gas-phase protonolysis CrO$_2$Cl$_2$ + CH$_3$CH(CH$_3$)OH → CrO$_2$(CH$_3$CH(CH$_3$)O)Cl + HCl by ωB97M-V//ωB97X-D3(BJ) => Eckart tunneling correction factor for the highest transition state at 100 °C 1.5, Eckart tunneling correction factor for the highest transition state at 200 °C 1.3, Eckart tunneling correction factor for the highest transition state at 300 °C 1.2, Eckart tunneling correction factor for the highest transition state at 400 °C 1.1
diamond-cubic Ge [Fd-3m], Al on Ge's site next to N on Ge's site, net spin 0 μB at charge 0 and 1 μB at charge -1 by DD-r2SCAN (remark: one charge is never the lowest (negative U); from an extrapolated curve; such values missed their lab check) => Franck–Condon shift d$_{FC}$ in charge state -1, from the geometry of charge state 0 0.24 eV, S$_{HR}$ in charge state -1, from the geometry of charge state 0 20
clean AlN(10$\bar{1}$0) surface, ordered monolayer of C6H6O (R-OH → RO* + H*, R = phenyl, H* on a surface anion) by optB88-vdW on rev-vdW-DF2 geometries (remark: not checked against measurements; a small difference, which magnifies errors) => reaction energy ΔE$_r$ per molecule inserted into the monolayer (from 2.59 to 3.24 molecules/nm², negative if downhill) -4.2 eV, reaction energy ΔE$_r$ per molecule inserted into the monolayer (from 3.24 to 4.32 molecules/nm², negative if downhill) -2.5 eV
amorphous oxide with a metal composition of In:Ga:Zn = 10:1:1, O atom (bonded to 4 In at 2.09 to 2.25 Å), defect-free, quenched sample 7 by LAK on r2SCAN geometries (remark: such values missed their lab check; a learned potential made the glass) => NQCC C_Q for ¹⁷O -3.61 MHz
bulk crystalline CrF$_3$ [R-3c], etch reaction CrF3(s) + 2 CH4(g) → CrF(CH3)2(g) + 2 HF(g) by rev-vdW-DF2//r2SCAN+rVV10 (remark: only r2SCAN+rVV10 has a lab check's verdict) => overall energy of reaction per atom etched 5.86 eV
monoclinic hafnium dioxide, $\mathrm{Zr_{Hf}}$–$\mathrm{Al_{Hf}}$ complex, charge -1, atom: Zr with 7 O at 2.04 to 2.33 Å, part of the defect by r2SCAN meta-GGA => ground-state partial charge on zirconium from Bader analysis 2.66 e
gaseous NbEtF4, name: ethyltetrafluoroniobium by G0W0@ωB97X-D3(BJ)//ωB97X-D3(BJ) (remark: not checked against measurements) => IE of occupied level 7, numbered from the top with degenerate levels merged 15.7 eV, IE of occupied level 8, numbered from the top with degenerate levels merged 15.8 eV, IE of occupied level 9, numbered from the top with degenerate levels merged 16.6 eV, IE of occupied level 10, numbered from the top with degenerate levels merged 16.8 eV, IE of occupied level 11, numbered from the top with degenerate levels merged 16.9 eV, IE of occupied level 12, numbered from the top with degenerate levels merged 17.4 eV
(101)-oriented alpha-cristobalite SiO$_2$ with 4.9 Q3 Si-OH surface sites per nm², band of the bend of OH bonded to Si (mixed with the Si-O stretch of OH bonded to Si; motion of the slab's own bonds; the higher in wavenumber of 2 such; one mode per cell) at the reacting site before the step O-MoCl4* + H2O → O-MoCl3(OH)* + HCl (earlier: MoCl5 binds at O-H and loses Cl as HCl), 1.6 nm² cell by rev-vdW-DF2 (remark: such values missed their lab check in r2SCAN+rVV10) => harmonic vibrational wavenumber ν̃ 969 cm-1